## ordered Hf0.5Zr0.5O2 in P-4m2, +3% isotropic strain within the (001) plane
PBEsol results
average high-frequency dielectric constant: 5.331

## α-Si3N4, [0001], [1-100] shear strain component = +5.4%
PBEsol results
avg. NN distance r_NN: 1.736 Å
minimum first-shell coordination distance d_min of N: 1.720 Å
longest N bond length in the first coordination shell: 1.770 Å